Simulation summary

| Formula | Symmetry | System | Method | Remark | Result |
|---|---|---|---|---|---|
| m-HfO2 | - | pair made of a Sr-on-Hf substitution and a Zr-on-Hf substitution, charge -2 | r2SCAN | such values missed their lab check | initial-state O 1s core-level binding-energy shift relative to the perfect crystal (single atom 3.1 Å from the defect center, lower value of the 2 inequivalent sites at that distance) -0.82 eV; O 1s BE(defective) − BE(pristine), initial state only, single atom, higher-valued of 2 kinds of site at 3.1 Å from the defect centre -0.45 eV; initial-state O 1s core-level binding energy shift relative to the pristine crystal for an atom 3.4 Å from the defect center -0.85 eV; initial-state O 1s core-level binding energy shift relative to the pristine crystal for an atom 3.8 Å from the defect center -0.34 eV; initial-state O 1s core-level binding energy shift relative to the pristine crystal for an atom 3.9 Å from the defect center -0.78 eV; initial-state O 1s core-level binding energy shift relative to the pristine crystal for an atom 4.1 Å from the defect center -0.33 eV |
| ordered Hf0.5Zr0.5O2 | Pc, #7 | pair made of a Sr-on-Hf substitution and the O vacancy, polar orthorhombic phase, Hf and Zr in alternate (001) planes, charge 0, on the O site with 2 Hf at 2.04 to 2.13 Å and 1 Zr at 2.17 Å | r2SCAN | such values missed their lab check | initial-state O 1s core-level binding energy shift relative to the pristine crystal for an atom 3.7 Å from the defect center 0.05 eV; initial-state O 1s core-level binding energy shift relative to the pristine crystal for an atom 4.8 Å from the defect center 0.32 eV |